Calculated properties

Crystal  Symmetry  Case  Functional  Remark  Result  lab value
Na2PdH4(100) slab  No. 139  13.1 Å thin film  HSE06  -  surface energy 0.34 J/m2  -
Cd3PI3  No. 6  Ag_Cd (site 2 of 3), site fraction 1/12  RS-DDH  -  theoretical widest gap near the Fermi level 1.254 eV; theoretical gap between filled and empty levels 1.237 eV; net spin moment of the cell 1 μB; largest spin moment on one atom 0.407 μB  -
Ti3Ir2CuGaAl2(010) slab  No. 38  6.2 Å thin film  vdW-DF-C09  doubtful: it includes the strain energy of another functional's geometry  surface energy 2.83 J/m2  -
magnesium orthovanadate  No. 64  Se_Mg (site 2 of 2), site fraction 1/6  HISS  -  theoretical widest gap near the Fermi level 2.669 eV; theoretical gap between filled and empty levels 2.669 eV  undoped Mg3V2O8 (Cmce): optical gap = 3.85 eV (fundamental absorption boundary, optical absorption)
Cd3Zn3S4Se2  No. 8  -  PBEsol  -  hole mass (harmonic mean over directions) 0.290 m_e  -
Ag5In  No. 189  Ga_In, site fraction 1/6  vdW-DF2  -  density of states within about 0.4 eV of the Fermi level 0.278 states/eV per atom  -
silicon dioxide  No. 182  Zn_Si, site fraction 1/12  SevenNet-0 (machine-learned potential)  -  substitution energy 8.74 eV  -
lead(II,IV) oxide(100) slab  No. 55  10.2 Å thin film  PBEsol  -  electron affinity 4.82 eV  -
ordered Cd0.25Hg0.75Te  No. 160  In_Hg (site 2 of 3), site fraction 1/12  HSE06  doubtful: it includes the strain energy of another functional's geometry  substitution energy 0.16 eV  -
Ba4Ga3Ge  Pmm2  -  r2SCAN  -  lattice constant a 4.427 Å; lattice constant b 4.987 Å; lattice constant c 12.68 Å  -
Rb2AgCoCl6  No. 164  -  PET-OMat-S (machine-learned potential)  -  bulk modulus 10 GPa  -
Hf2Co6B(111) slab  No. 225  12.9 Å thin film  PBEsol  -  magnetic moment 0.34 μB/atom  -
TiCo2Pt  No. 123  Co_Pt^×, 32 atoms per supercell  SOGGA  -  density of states within about 0.4 eV of the Fermi level 1.008 states/eV per atom; spin polarisation near the Fermi level -47.18 %; net spin moment of the cell 13.87 μB; largest spin moment on one atom 1.143 μB  -
Lu5Sc3C6  No. 1  -  PET-OMat-S (machine-learned potential)  -  formation energy -0.44 eV/atom  -
cadmium germanium phosphide chalcopyrite  -  Ni_Ge, site fraction 1/8  r2SCAN  -  lattice constant a 5.721 Å; lattice constant c 10.84 Å; mean distance from the doped site to its 4 nearest neighbours 2.203 Å; change in volume per atom -1.252 %  -
FrInO2(110) slab  No. 122  20.2 Å thin film  r2SCAN  -  ionization potential 4.63 eV  -
CaIn3  No. 194  Na_Ca, site fraction 1/6  r2SCAN  -  density of states within about 0.4 eV of the Fermi level 0.470 states/eV per atom  -
Zr5Te4(001) slab  No. 87  5.7 Å thin film  HSE06  -  density of states within about 0.2 eV of the Fermi level 0.669 states/eV per atom  -
Co2Hf3Si4  C2/m  (110) surface, 7.1 Å film  PBEsol  -  surface energy 2.23 J/m2  -
Cu2InSn  No. 26  -  MACE-MPA-0 (machine-learned potential)  -  shear modulus (Hill average) 15.92 GPa; Young's modulus (Hill average) 44.39 GPa; Poisson's ratio (Hill average) 0.395; longitudinal speed of sound in a polycrystal 3.359 km/s; transverse speed of sound in a polycrystal 1.401 km/s; elastic Debye temperature 178.5 K  -
ZnInAsTe(11-20) slab  No. 160  8.6 Å thin film  r2SCAN  -  electron affinity 3.88 eV  -
TaNb3AsP3  No. 8  -  r2SCAN  -  density of states within about 0.4 eV of the Fermi level 0.213 states/eV per atom  -
PtSnS  No. 29  -  SevenNet-0 (machine-learned potential)  -  shear modulus (Hill average) 27.69 GPa; Young's modulus (Hill average) 77.15 GPa; Poisson's ratio (Hill average) 0.393; longitudinal speed of sound in a polycrystal 4.038 km/s; transverse speed of sound in a polycrystal 1.693 km/s; elastic Debye temperature 210.7 K  -
Ba2TaRuO6  Fm-3m  In substituting for Ta, 1 in 4  r2SCAN+D3(BJ)  -  substitution energy 5.42 eV  -